Calculated properties

crystal; case; method; remark; ¹⁷O NMR quadrupolar coupling parameter C_Q [MHz]
reduced-density amorphous InGaZnO4 (ρ = 4.75 g cm⁻³); "O atom (bonded to 1 In, 1 Ga and 1 Zn; 3.41 Å from the defect) at an O vacancy holding one H (charge -1; as H on metal; the missing O was bonded to 1 Ga and 2 Zn; nearest metals Ga at 1.8 Å, Zn at 2.3 Å, Zn at 2.7 Å, In at 3.1 Å and Ga at 3.8 Å)"; LAK on r2SCAN geometries; "such values missed their lab check; a learned potential made the glass; metals trap two of the electrons, and in HSE06 such forms are almost never as stable as charge +1"; 4.10